formula; space group; case; functional; remark; result; expt.
monoclinic Nb3Si4C5Ge2; Cm, monoclinic; -; DFT-PBE; -; near-Fermi-level density of states (DOS, window half-width ≈ 0.4 eV) 0.295 states/eV per atom; -
trigonal Co8MoNbTa2; P3m1, trigonal; -1.6% [0001] uniaxial strain; DFT-PBE; -; "near-Fermi-level density of states (DOS, window half-width ≈ 0.4 eV) 1.453 states/eV per atom; spin polarization near EF -11.17 %; highest spin magnetic moment among all atomic sites 1.168 Bohr magnetons; total energy per atom referenced to zero strain 3.180 meV/atom; uniaxial stress (tension positive) -5.179 GPa"; -
MnS2; Pa-3; spins alternating (001) planes; DFT (LDA); -; "near-Fermi-level density of states (DOS, window half-width ≈ 0.4 eV) 0.796 states/eV per atom; highest spin magnetic moment among all atomic sites 1.249 Bohr magnetons; energy difference ΔE with respect to the ferromagnetically initialised state 19.46 meV per Mn atom"; MnS2 (pyrite, Pa-3): ordered moment = 5 μB (for Mn)
orthorhombic MnB4; Immm, orthorhombic; FM spin arrangement; DFT (LDA); -; "near-Fermi-level density of states (DOS, window half-width ≈ 0.4 eV) 0.223 states/eV per atom; spin polarization near EF 1.57 %; highest spin magnetic moment among all atomic sites 0.470 Bohr magnetons"; -
trigonal Ni5Co6Fe; P3m1, trigonal; -; optB88-vdW; -; "near-Fermi-level density of states (DOS, window half-width ≈ 0.4 eV) 1.119 states/eV per atom; spin polarization near EF -56.48 %; highest spin magnetic moment among all atomic sites 2.451 Bohr magnetons"; -
Mn2Ti Laves phase; -; -; WC; -; "near-Fermi-level density of states (DOS, window half-width ≈ 0.4 eV) 1.327 states/eV per atom; highest spin magnetic moment among all atomic sites 0.000 Bohr magnetons"; -
monoclinic Ru3WO8; P2/m, monoclinic; biaxial ε∥ = +3%, (001) plane; optB86b-vdW; doubtful: the average over energy may be far from the value at the Fermi level itself, and can even change the other way; near-Fermi-level density of states (DOS, window half-width ≈ 0.4 eV) 0.641 states/eV per atom; -
MnRu2Al; I4/mmm; -1% biaxial strain in the (001) plane; DFT-PBEsol; -; "near-Fermi-level density of states (DOS, window half-width ≈ 0.4 eV) 0.452 states/eV per atom; highest spin magnetic moment among all atomic sites 2.391 Bohr magnetons; total energy per atom referenced to zero strain 3.431 meV/atom; average in-plane normal stress (+ tensile, − compressive) -4.247 GPa"; -
orthorhombic WTi3Si8; Amm2, orthorhombic; -; DFT-PBEsol; -; near-Fermi-level density of states (DOS, window half-width ≈ 0.4 eV) 0.476 states/eV per atom; -
orthorhombic Zn6SnO7; Imm2, orthorhombic; -; DFT (LDA); doubtful; near-Fermi-level density of states (DOS, window half-width ≈ 0.4 eV) 0.035 states/eV per atom; -
hexagonal Co2Ti; P6_3/mmc, hexagonal; -; DFT (r2SCAN); doubtful; "near-Fermi-level density of states (DOS, window half-width ≈ 0.4 eV) 1.121 states/eV per atom; spin polarization near EF -42.52 %; highest spin magnetic moment among all atomic sites 1.411 Bohr magnetons"; -
trigonal WMoN2; P3m1, trigonal; -; LAK; -; near-Fermi-level density of states (DOS, window half-width ≈ 0.4 eV) 0.545 states/eV per atom; -
hexagonal Pt6HfSi6; P6/mmm, hexagonal; at p = 2.5 GPa; DFT-PBEsol; doubtful; near-Fermi-level density of states (DOS, window half-width ≈ 0.4 eV) 0.453 states/eV per atom; -
rhombohedral Ga; R-3m, rhombohedral; -; AM05; -; near-Fermi-level density of states (DOS, window half-width ≈ 0.4 eV) 0.267 states/eV per atom; -
tetragonal In2Ni8Se; P4/mmm, tetragonal; -; AM05; -; near-Fermi-level density of states (DOS, window half-width ≈ 0.4 eV) 0.663 states/eV per atom; -
trigonal ReMoS3Se; P3m1, trigonal; +3.6% biaxial (0001) strain at constant perpendicular cell length; DFT-PBE; doubtful; "near-Fermi-level density of states (DOS, window half-width ≈ 0.4 eV) 0.469 states/eV per atom; spin polarization near EF 17.95 %"; -
hexagonal Zr5Ge3; P6_3/mcm, hexagonal; ε = +3% along [0001], all other strain components zero; DFT-PBE; -; "near-Fermi-level density of states (DOS, window half-width ≈ 0.4 eV) 0.566 states/eV per atom; uniaxial stress (tension positive) 6.270 GPa"; -
hexagonal Ti5Si3; -; -; DFT (LDA); doubtful: the average over energy may be far from the value at the Fermi level itself, and can even change the other way; near-Fermi-level density of states (DOS, window half-width ≈ 0.4 eV) 0.733 states/eV per atom; -
Zr4Al3C6; P63/mmc; +1.2% shear strain between [0001] and [11-20]; DFT-PBEsol; -; "near-Fermi-level density of states (DOS, window half-width ≈ 0.4 eV) 0.097 states/eV per atom; total energy per atom referenced to zero strain 0.968 meV/atom; shearing stress 2.134 GPa"; -
MnP-type FeP; Pnma, orthorhombic; -; DFT-PBEsol; -; "near-Fermi-level density of states (DOS, window half-width ≈ 0.4 eV) 0.460 states/eV per atom; highest spin magnetic moment among all atomic sites 0.580 Bohr magnetons"; ordered moment = 0.41 μB (MnP type, for Fe, double helix)
monoclinic Ni8Ge5Si3; Pm, monoclinic; -; DFT (r2SCAN); -; near-Fermi-level density of states (DOS, window half-width ≈ 0.4 eV) 0.290 states/eV per atom; -
orthorhombic NiMoSiGe; Pmm2, orthorhombic; -; DFT-PBEsol; -; near-Fermi-level density of states (DOS, window half-width ≈ 0.4 eV) 0.551 states/eV per atom; -
Mo3SnTe8; Pmm2; -; SCAN; -; near-Fermi-level density of states (DOS, window half-width ≈ 0.4 eV) 0.359 states/eV per atom; -
monoclinic Al3Ga3N5P; Cm, monoclinic; biaxial ε∥ = +3%, (001) plane; DFT-PBEsol; -; "near-Fermi-level density of states (DOS, window half-width ≈ 0.4 eV) 0.015 states/eV per atom; total energy per atom referenced to zero strain 18.56 meV/atom; average in-plane normal stress (+ tensile, − compressive) 7.917 GPa"; -